r2SCAN run on rutile SnO2 in P42/mnm, Mg on Sn's site, charge -2 (remark: such values missed their lab check, which had only other elements) finished: initial-state Sn 3d binding-energy shift from the perfect crystal (mean over 2 atoms 3.1 Å from the defect's centre) = -0.96 eV, initial-state Sn 3d binding-energy shift from the perfect crystal (mean over 3 atoms 3.7 Å from the defect's centre) = -0.74 eV